* Ba2IrO6Sr (C2/m): DFT-PBEsol (remark: doubtful: two programs disagree under PBEsol) energy of mixing from Ba3IrO6 and Sr3IrO6 in the C2/m structure -56.90 meV/atom